compound, space group, system, functional, calculated electronic band gap [eV]
CdAuCs2I, "P4/nmm, tetragonal", under an applied pressure of 8 GPa, r²SCAN, 0.0